Computed values

GFN1-xTB (tight binding) run on W2Pt2S6TeSe (Cm) finished: average DOS within approximately ±0.4 eV of the Fermi level = 0.278 states/eV per atom
MGGAC run on Al4Zr2C5 (R-3m), +1.5% uniaxial strain along [1-100] finished: average DOS within approximately ±0.4 eV of the Fermi level = 0.140 states/eV per atom
HSE12s run on Ti6AlGa2N3 (C2/m), C2/m-type order, 33% pairs of dissimilar atoms finished: average DOS within approximately ±0.4 eV of the Fermi level = 0.341 states/eV per atom
HSE06 run on Ru6Al5P (Immm) finished: average DOS within approximately ±0.4 eV of the Fermi level = 0.417 states/eV per atom
rev-vdW-DF2 run on HfZrV2Se8 (P2/m), under 2 GPa pressure finished: average DOS within approximately ±0.4 eV of the Fermi level = 0.514 states/eV per atom, spin polarisation near the Fermi level = 51.90 %, largest local spin magnetic moment μ_spin = 1.180 Bohr magnetons
vdW-DF2 run on IrF2I2 (Cmmm) finished: average DOS within approximately ±0.4 eV of the Fermi level = 0.296 states/eV per atom
PBEsol run on Sr3Sc2TiO9 (P-3m1) finished: average DOS within approximately ±0.4 eV of the Fermi level = 0.671 states/eV per atom
PBEsol run on Ca2ZrPt7P3 (I-4m2) finished: average DOS within approximately ±0.4 eV of the Fermi level = 0.348 states/eV per atom
r²SCAN+rVV10 run on MgZrRuRh (F-43m) finished: average DOS within approximately ±0.4 eV of the Fermi level = 0.530 states/eV per atom
BEEF-vdW run on MnFe9CoPt (I4/mmm), I4/mmm-type order, 100% pairs of dissimilar atoms finished: average DOS within approximately ±0.4 eV of the Fermi level = 0.861 states/eV per atom, spin polarisation near the Fermi level = -12.12 %, largest local spin magnetic moment μ_spin = 2.698 Bohr magnetons
PBEsol run on InAl7N2As6 (Pmm2) finished: average DOS within approximately ±0.4 eV of the Fermi level = 0.155 states/eV per atom
LDA run on Ta2Pt2GeSi (Pmc21) finished: average DOS within approximately ±0.4 eV of the Fermi level = 0.527 states/eV per atom
MS-PBEl run on La3TiSb5 (P63/mcm), -1% uniaxial strain along [11-20] (remark: doubtful) finished: average DOS within approximately ±0.4 eV of the Fermi level = 0.404 states/eV per atom
TASK run on HfTi2MoC2N2 (C2), C2-type ordering finished: average DOS within approximately ±0.4 eV of the Fermi level = 0.323 states/eV per atom
HSE06 run on Ir2Pd2CoNi3Si4 (Amm2) finished: average DOS within approximately ±0.4 eV of the Fermi level = 0.338 states/eV per atom
r2SCAN run on Zr8Ru3Pd (P4/mmm), at the lattice parameters of Ti8Ru3Pd finished: average DOS within approximately ±0.4 eV of the Fermi level = 0.610 states/eV per atom, Voigt–Reuss–Hill shear modulus = 105.2 GPa, VRH-averaged elastic modulus E = 283.0 GPa, stiffness matrix element C11 = 479.1 GPa, stiffness matrix element C12 = 234.5 GPa, stiffness matrix element C13 = 242.7 GPa
PBEsol run on Ti5Co6Ni (Immm), under 4.5 GPa pressure finished: average DOS within approximately ±0.4 eV of the Fermi level = 0.789 states/eV per atom
r²SCAN+SOC run on Cu4PbSiS4Se2 (Cm), -3.6% equibiaxial strain in (001) finished: average DOS within approximately ±0.4 eV of the Fermi level = 0.320 states/eV per atom
TM run on TaMo4Se10 (P1), under 1.5 GPa pressure finished: average DOS within approximately ±0.4 eV of the Fermi level = 0.334 states/eV per atom
r2SCAN run on Ga5AlN3As3 (P3m1), at the lattice parameters of In5AlN3As3 finished: average DOS within approximately ±0.4 eV of the Fermi level = 0.149 states/eV per atom
PBEsol run on InSbTe4 (P-1) finished: average DOS within approximately ±0.4 eV of the Fermi level = 0.577 states/eV per atom
LDA run on NpIr2 (R-3m) finished: average DOS within approximately ±0.4 eV of the Fermi level = 2.144 states/eV per atom, largest local spin magnetic moment μ_spin = 2.888 Bohr magnetons [experiment: NpIr2 (cubic Laves phase (MgCu2 type), Fd-3m): ordered moment 0.6 μB (for Np, neutron diffraction or Mössbauer)]
r2SCAN run on Pt5Ni3 (P4/mmm), spin-unpolarized finished: average DOS within approximately ±0.4 eV of the Fermi level = 1.607 states/eV per atom
HSE06 run on Ru7Si2O12 (C2/c) finished: average DOS within approximately ±0.4 eV of the Fermi level = 0.128 states/eV per atom